{"compound": "amorphous InGaZnO4 (cooled at 270 K/ps)", "system": "In atom (bonded to 5 O and 1 H; to 5 O without the defect; 1.87 Å from the defect) at interstitial H (charge -1; as H on metal; nearest metals Zn at 1.7 Å, In at 1.9 Å, Zn at 2.6 Å, Ga at 2.8 Å and Ga at 3.0 Å)", "method": "HSE06 on r2SCAN geometries", "remark": "such values missed their lab check, which had only other elements; a learned potential made the glass; usually not the lowest form at this charge", "quadrupole coupling C_Q of ¹¹⁵In [MHz]": 214}
{"compound": "amorphous indium gallium zinc oxide with an atomic ratio of In:Ga:Zn = 2:1:1", "system": "In atom (bonded to 6 O; 3.24 Å from the defect) at interstitial H (charge +1; as a hydroxyl; nearest metals Zn at 2.5 Å, In at 2.5 Å, In at 2.6 Å, Ga at 2.7 Å and In at 3.1 Å)", "method": "DFT (r2SCAN)", "remark": "such values missed their lab check, which had only other elements; a learned potential made the glass; the sign means little, as η is near 1", "quadrupole coupling C_Q of ¹¹⁵In [MHz]": 106, "field-gradient asymmetry η": 0.98}
{"compound": "amorphous In2O3", "system": "In atom (bonded to 5 O; 3.94 Å from the defect) at an O vacancy (charge +2; the missing O was bonded to 3 In; nearest metals In at 2.5 Å, In at 2.9 Å, In at 3.2 Å, In at 3.6 Å and In at 3.8 Å)", "method": "LAK on r2SCAN geometries", "remark": "such values missed their lab check, which had only other elements; a learned potential made the glass; includes a lasting rearrangement of the glass", "quadrupole coupling C_Q of ¹¹⁵In [MHz]": 283}
{"compound": "amorphous indium gallium zinc oxide with an atomic ratio of In:Ga:Zn = 4:1:1", "system": "In atom (neighbours O at 2.03, 2.04, 2.22 and 2.60 Å; H at 1.80 Å; nearest metal In at 3.32 Å; 1.8 Å from the defect) at an O vacancy holding one H (charge +1; as H on metal; the missing O was bonded to 4 In; nearest metals In at 2.0 Å, In at 2.1 Å, In at 2.2 Å, In at 2.8 Å and In at 3.7 Å)", "method": "HSE06 on r2SCAN geometries", "remark": "such values missed their lab check, which had only other elements; a learned potential made the glass", "quadrupole coupling C_Q of ¹¹⁵In [MHz]": 308, "field-gradient asymmetry η": 0.53}
{"compound": "amorphous indium gallium zinc oxide with an atomic ratio of In:Ga:Zn = 5:1:3", "system": "In atom (bonded to 5 O; 3.78 Å from the defect) at interstitial H (charge -1; as H on metal; nearest metals In at 1.9 Å, In at 2.1 Å, Ga at 2.2 Å, Zn at 3.0 Å and Zn at 3.1 Å)", "method": "HSE06 on r2SCAN geometries", "remark": "such values missed their lab check, which had only other elements; a learned potential made the glass; usually not the lowest form at this charge", "quadrupole coupling C_Q of ¹¹⁵In [MHz]": 242}